Calculations on the band of the bend of SiH bonded to three Si (the lower in wavenumber of 2 such; one mode per cell) at the reacting site after the step Si2H5* → SiH* + SiH4(g) (at two bonded surface atoms (Si-Si2H5 and Si-H)) on otherwise H-passivated (110) surface of Si (simulation cell of 1.3 nm²) with rev-vdW-DF2 (remark: not checked against measurements; the product may have lower forms) yield an out-of-plane IR intensity per cell of 0.9 km/mol.
With rev-vdW-DF2, we obtain for the band of the rock of CH2 bonded to C and S (mixed with the rock of CH3 bonded to C; one mode per cell) at the reacting site after the step EtSH → SEt* + H* (EtSH dissociates at a bond to H) on Co(0001) with no preadsorbed species (simulation cell of 0.8 nm²) (remark: not checked against measurements; the product may have lower forms) an out-of-plane IR intensity per cell of 0.0 km/mol.
Calculations on the band of the bend of SiH bonded to two Cl and Si (the lower in wavenumber of 2 such; one mode per cell) at the reacting site after the step SiH2Cl2(g) → SiHCl2* + H* (at the two atoms of one dimer (bare Si and bare Si)) on clean Si0.75Ge0.25(001)-2×1 (simulation cell of 2.4 nm²) with PBEsol (remark: not checked against measurements; the product may have lower forms; rough, from few k-points) yield an in-plane IR intensity per cell (x + y) of 86 km/mol.
With PBEsol, we obtain for the band of the rock of NH2 bonded to Hf and Si (2 modes per cell) at the reacting site after the step N-H* + Hf(NEtMe)4 → N-Hf(NEtMe)3* + HNEtMe on low-cristobalite SiO$_{2}$(101) (NH$_{2}$ coverage: 4.9 nm⁻²) (simulation cell of 1.6 nm²) (remark: not checked against measurements; one of several forms of this termination; the product may have lower forms; less sure, as it couples to atoms that were held; rough, from few k-points) an in-plane IR intensity per cell (x + y) of 130 km/mol.
With r2SCAN+rVV10, we obtain for the band of the symmetric N-H stretch of hydrogen-bonded NH2 bonded to Si (the lower in wavenumber of 2 such; 2 modes per cell) at the reacting site after the step N-MoF5* + NH3 → N-MoF4(NH2)* + HF (earlier: MoF6 binds at N-H and loses F as HF; one surface proton had also moved) on β-Si$_{3}$N$_{4}$(0001) covered with NH$_{2}$ (6.0 nm⁻²) and NH (6.0 nm⁻²) (simulation cell of 1.5 nm²) (remark: not checked against measurements; the product may have lower forms) an out-of-plane IR intensity per cell of 11 km/mol.
With r2SCAN+rVV10, we obtain for the band of the O-H stretch of OH bonded to Hf (one mode per cell) at the reacting site after the step (O)2HfCl2* + H2O → (O)2HfCl(OH)* + HCl (earlier: HfCl4 binds at O-H and loses Cl as HCl, then the grafted group loses Cl as HCl to another O-H) on hydroxylated monoclinic HfO2(-111), with 2.3 terminal OH and 2.3 bridging OH per nm² (1.3 nm² cell) (remark: not checked against measurements; the product may have lower forms) an out-of-plane IR intensity per cell of 11 km/mol.
With PBEsol, we obtain for the band of the N-H stretch of hydrogen-bonded NH bonded to two Si (mixed with the O-H stretch of hydrogen-bonded OH bonded to Si; the higher in wavenumber of 2 such; one mode per cell) on a-Si$_{2}$N$_{2}$O with 1.7 NH$_{2}$, 3.4 OH and 3.4 NH surface sites per nm² (simulation cell of 1.2 nm²) (remark: not checked against measurements; one small patch, and a learned potential made the glass; rough, from few k-points) an in-plane IR intensity per cell (x + y) of 130 km/mol.
Calculations on the band of the bend of SiH bonded to two Cl and Ge (the higher in wavenumber of 2 such; one mode per cell) at the reacting site after the step SiH2Cl2(g) → SiHCl2* + H* (at two bonded surface atoms (bare Ge and bare Ge)) on otherwise H-covered Ge(110) (1.4 nm² cell) with PBEsol (remark: not checked against measurements; the product may have lower forms) yield an out-of-plane IR intensity per cell of 0.0 km/mol.
Calculations on the band of the antisymmetric deformation of SiH3 bonded to Si (4 modes per cell) at the reacting site after the step Si2H6(g) → SiH3* + SiH3* (at the two atoms of one dimer (bare Si and bare Si)) on otherwise H-covered Si0.25Ge0.75(001)-2×1 (2.5 nm² cell) with PBEsol (remark: not checked against measurements; the product may have lower forms; rough, from few k-points) yield an in-plane IR intensity per cell (x + y) of 260 km/mol.
Calculations on the band of the O-H stretch of weakly hydrogen-bonded OH bonded to two Al (2 modes per cell) at the reacting site after the step O-H* + SiCl4 → O-SiCl3* + HCl on hydroxyl-terminated α-Al$_{2}$O$_{3}$(0001) (15.3 μ-OH/nm²) (simulation cell of 1.4 nm²) with rev-vdW-DF2 (remark: not checked against measurements; the product may have lower forms) yield an out-of-plane IR intensity per cell of 160 km/mol.
Calculations on the band of the antisymmetric deformation of CH3 bonded to N (the lower in wavenumber of 2 such; 2 modes per cell) at the reacting site before the step NMe2* + H* → HNMe2 (earlier: HNMe2 dissociates at a bond to H) on bare Ru(0001) (1.0 nm² cell) with r2SCAN+rVV10 (remark: not checked against measurements) yield an out-of-plane IR intensity per cell of 0.4 km/mol.
Calculations on the band of the bend of OH bonded to three Zn (the higher in wavenumber of 2 such; 4 modes per cell) at the reacting site before the step O-H* + MoO2Cl2 → O-MoO2Cl* + HCl on hydroxylated wurtzite ZnO(0001) slab carrying 5.6 bridging OH groups per square nanometer (simulation cell of 1.1 nm²) with PBEsol (remark: not checked against measurements; the slab has an unscreened polarization field) yield an out-of-plane IR intensity per cell of 2.5 km/mol.
With rev-vdW-DF2, we obtain for the band of the bend of OH bonded to two Zr (the 3rd highest in wavenumber of 4 such; one mode per cell) at the reacting site after the step O-H* + MoO2Cl2 → O-MoO2Cl* + HCl on hydroxylated ($\bar{1}$11) face of monoclinic-phase ZrO$_{2}$ with bridge-bonded OH at an areal density of 4.5 nm⁻² (simulation cell of 1.3 nm²) (remark: not checked against measurements; the product may have lower forms) an out-of-plane IR intensity per cell of 5.3 km/mol.
Calculations on the band of the C-H stretch of CH bonded to three C (mixed with the motion of the slab's own bonds; 16 modes per cell) on diamond(111), with one H on each top C atom (0.9 nm² cell) with PBEsol (remark: not checked against measurements; rough, from few k-points) yield an in-plane IR intensity per cell (x + y) of 0.0 km/mol.
With r2SCAN+rVV10, we obtain for the band of the in-plane vibration of H bonded to three Cu (the higher in wavenumber of 2 such; one mode per cell) at the reacting site after the step aniline → NHPh* + H* (aniline dissociates at a bond to H) on bare Cu(111) (0.9 nm² cell) (remark: not checked against measurements; the product may have lower forms) an out-of-plane IR intensity per cell of 0.6 km/mol.